When a surface Si atom (bonded to 2 O and C, and to O of the adsorbate; 1.8 Å below the adsorbate-free surface's top heavy atom) beside reacted butanal (turned into C5H11O (with CH3 from the slab, on Si)) on amorphous SiO$_2$ bearing 4.1 silicon-bound CH$_3$ groups per square nanometer (coverage 0.69 per nm²) is calculated with r²SCAN+rVV10 (remark: one small patch, and a learned potential made the glass; other products may be lower), the d$_{min}$(Si–O) is 1.63 Å, the distance from Si to its farthest bonded O neighbor is 1.64 Å, the internuclear distance of the silicon-carbon bond is 1.84 Å and the bond length between surface Si and adsorbate O is 1.62 Å.